First-principles data

Within G0W0 from r²SCAN, before the exciton, triclinic K2Mo2O7 (potassium dimolybdate) (P-1, triclinic) is found to have a one-shot GW bandgap before subtracting the exciton binding energy of 5.90 eV.
orthorhombic InMg2AgSe4 (Pmn2_1, orthorhombic) was studied in G0W0 from r²SCAN, before the exciton, where its one-shot GW bandgap before subtracting the exciton binding energy equals 2.65 eV.
Within G0W0 from r²SCAN, before the exciton, orthorhombic Sr2SiO4 (strontium orthosilicate) (Pnma, orthorhombic) is found to have a one-shot GW bandgap before subtracting the exciton binding energy of 6.40 eV.
rhombohedral AgLiF2 (R-3m, rhombohedral) was studied in G0W0 from r²SCAN, before the exciton, where its one-shot GW bandgap before subtracting the exciton binding energy equals 3.74 eV.
Within G0W0 from r²SCAN, before the exciton, orthorhombic TiGeO4 (Cmmm, orthorhombic) is found to have a one-shot GW bandgap before subtracting the exciton binding energy of 3.20 eV.
monoclinic V2ErNa3O8 (P2_1/c, monoclinic) was studied in G0W0 from r²SCAN, before the exciton (remark: 4f levels left out), where its one-shot GW bandgap before subtracting the exciton binding energy equals 6.32 eV.
hexagonal Sr3SbBO3 (P6_3/mmc, hexagonal) was studied in G0W0 from r²SCAN, before the exciton, where its one-shot GW bandgap before subtracting the exciton binding energy equals 3.73 eV.
Within G0W0 from r²SCAN, before the exciton, orthorhombic CdRb2O2 (Pbcn, orthorhombic) is found to have a one-shot GW bandgap before subtracting the exciton binding energy of 3.20 eV.
monoclinic HfNF (P2_1/c, monoclinic) was studied in G0W0 from r²SCAN, before the exciton, where its one-shot GW bandgap before subtracting the exciton binding energy equals 4.02 eV.
tetragonal InCu2BSe4 (I-4, tetragonal) was studied in G0W0 from r²SCAN, before the exciton, where its one-shot GW bandgap before subtracting the exciton binding energy equals 1.29 eV.
Na2MoO4 (Fd-3m) was studied in G0W0 from r²SCAN, before the exciton, where its one-shot GW bandgap before subtracting the exciton binding energy equals 7.48 eV.
Within G0W0 from r²SCAN, before the exciton, orthorhombic CeCa2O4 (Pbam, orthorhombic) is found to have a one-shot GW bandgap before subtracting the exciton binding energy of 5.21 eV.